{"formula": "adsorbed MoCl4 on Mo(110) with preadsorbed CO at 10.7 per nm²", "case": "A = 1.12 nm²", "xc": "optB88-vdW//rev-vdW-DF2", "remark": "the same calculation in rev-vdW-DF2 missed its lab check on clean surfaces; it may split as it lands; a ligand has nearly left the adsorbed molecule", "ΔE_ads (negative for stable adsorption) [eV]": -1.18}
{"formula": "monoclinic HfO2", "case": "barium dopant on a hafnium site neighboring a vacant oxygen site (Ba_Hf–Va_O), O site with Hf coordination number 3 and average bond distance 2.08 Å, supercell moment 0 μB for charge +2, 1 μB for charge +1", "xc": "DFT (r2SCAN)", "remark": "one charge is never the lowest (negative U); from an extrapolated curve; such values missed their lab check", "Franck–Condon relaxation energy in charge state +2 after a vertical transition from charge state +1 [eV]": 3.40, "Franck–Condon relaxation energy in charge state +1 after a vertical transition from charge state +2 [eV]": 4.22}
{"formula": "gallium zinc oxide (amorphous, 1 Ga per 5 Zn)", "case": "Zn atom (bonded to 4 O; to 3 O without the defect; 2.45 Å from the defect) at interstitial H (charge -1; as a hydroxyl; nearest metals Zn at 2.3 Å, Zn at 2.4 Å, Zn at 2.5 Å, Ga at 2.5 Å and Zn at 2.7 Å)", "xc": "DFT (r2SCAN)", "remark": "not checked against measurements; a learned potential made the glass; metals trap two of the electrons, and in HSE06 such forms are almost never as stable as charge +1; includes a lasting rearrangement of the glass; without the cell's charged background, about 0.2 eV higher per unit of positive charge; with the core hole its sign may differ", "initial-state contribution to the Zn 1s binding energy shift from the average over Zn atoms in the defect-free film [eV]": 0.16, "ΔE_B(Zn 1s, initial state) with respect to the same site in the defect-free cell [eV]": -0.48}
{"formula": "monoclinic AlAu", "sg": "P21/m", "case": "nitrogen interstitial neighboring a vacant aluminum site (N_i–Va_Al), vacancy on the 2e Al site whose nearest neighbor is Au at 2.59 Å, in a hole beside the vacant site, cell with β = 92°", "xc": "LAK + defect scattering theory", "remark": "not checked against measurements; only metastable, as the same atoms are lower as a pair", "direction-averaged residual resistivity per atomic percent in the dilute limit [μΩ cm per at.%]": 35.2}
{"formula": "Al2SiO5 in the amorphous state", "case": "reaction Si-O + HCl → Si-Cl + H-O of one molecule with one Si-O bond, at a typical Si–O–Si linkage of 144°, breaking bond 1.61 Å, target Si bonded to 4 O, leaving O to 2 Si", "xc": "r2SCAN+rVV10", "remark": "a learned potential made the glass; other bonds change too; rough, as the saddle's unstable mode wasn't resolved; includes a lasting rearrangement of the glass", "ΔZPE‡ relative to the separated gas molecule and glass host [eV]": 0.13}
{"formula": "wurtzite GaN", "sg": "P63mc", "case": "Ge on Ga's site next to a vacancy of Ga, net spin 2 μB at charge 0 and 1 μB at charge -1", "xc": "DFT (r2SCAN)", "remark": "from an extrapolated curve; such barriers missed their lab check, and real ones can be far lower", "classical activation energy for electron capture at charge 0, from the CC diagram [eV]": 0.81}
{"formula": "the Σ3 (22-1)/(001)[1-10] asymmetric tilt grain boundary in rock-salt HfN", "xc": "r2SCAN + Landauer transport", "remark": "this method missed its lab check on pure metals' clean boundaries; a lower structure may exist; may not be converged", "RA [fΩ m²]": 2.04, "mean probability of electron backscattering into the (22-1) grain for incidence from that grain [%]": 70.9, "mean probability of electron backscattering into the (001) grain for incidence from that grain [%]": 68.1, "area-normalized Landauer conductance [×10¹⁵ S/m²]": 0.3408}
{"formula": "SiF3CH3 adsorbate on a Si/Ti-terminated (131) slab of C54-type TiSi2 (bulk axes a < b < c)", "xc": "detailed balance with unit sticking on r2SCAN+rVV10//rev-vdW-DF2", "remark": "the same calculation in rev-vdW-DF2 missed its lab check on binding energies", "log10 of the desorption rate constant in s⁻¹ at 200 °C": 7.0, "log10 of the desorption rate constant in s⁻¹ at 300 °C": 8.4, "log10 of the desorption rate constant in s⁻¹ at 400 °C": 9.5}
{"formula": "hydroxylated α-cristobalite SiO2(101) (single silanols, 4.9 OH/nm²)", "case": "reaction O-Zr(NMe2)3* + N2H4 → O-Zr(NMe2)2(NHNH2)* + HNMe2 (co-reactant's ligand exchange; following O-H* + Zr(NMe2)4 → O-Zr(NMe2)3* + HNMe2; the grafted Zr is bonded to one O and one OH of the surface), simulation cell of area 1.63 nm²", "xc": "r2SCAN+rVV10", "remark": "the starting surface has a lower form", "saddle-point distance R(H···N) of the bond formed in the reaction [angstrom]": 1.31, "saddle-point distance R(Zr···N) of the bond formed in the reaction [angstrom]": 2.42, "TS bond length of the scissile N-H bond [angstrom]": 1.28, "TS bond length of the scissile Zr-N bond [angstrom]": 2.46, "TS imaginary frequency (lower bound) [cm-1]": 1013}
{"formula": "gallium zinc oxide (amorphous, 1 Ga per 1 Zn)", "case": "Zn atom (with a share of the trapped electrons; neighbours O at 1.89 and 2.01 Å; nearest metal Ga at 2.32 Å; 2.31 Å from the defect) at interstitial H (charge -1; as a hydroxyl; nearest metals Zn at 2.3 Å, Zn at 2.4 Å, Ga at 2.6 Å, Zn at 2.9 Å and Ga at 2.9 Å)", "xc": "DFT (r2SCAN)", "remark": "not checked against measurements; a learned potential made the glass; metals trap two of the electrons; includes a lasting rearrangement of the glass; without the cell's charged background, about 0.2 eV higher per unit of positive charge; with the core hole its sign may differ", "initial-state contribution to the Zn 1s binding energy shift from the average over Zn atoms in the defect-free film [eV]": 1.20, "ΔE_B(Zn 1s, initial state) with respect to the same site in the defect-free cell [eV]": 0.96}
{"formula": "cubic BAs", "sg": "F-43m", "case": "Ru on B's site, charge +1", "xc": "PBEsol (partly with r2SCAN force constants) + T-matrix", "remark": "not checked against measurements; from a small supercell, whose images affect the defect strongly", "lowest phonon scattering resonance frequency (sharp or broad) from phase-shift analysis [THz]": 2.8}
{"formula": "Ge(100)(2×1) with two H atoms per dimer (one on each Ge)", "case": "etch step (*Ge)GeBr3 → *GeBr + GeBr2(g) (GeBr2 leaving; once the site has reacted with 2 HBr), in-plane cell area of 1.28 nm²", "xc": "RPBE//r2SCAN+rVV10", "remark": "r2SCAN+rVV10 missed its lab check on barriers; the saddle covers only part of the step", "reaction barrier [eV]": 0.56, "overall energy barrier (largest increase from any state to a subsequent one, including desorption) [eV]": 0.56}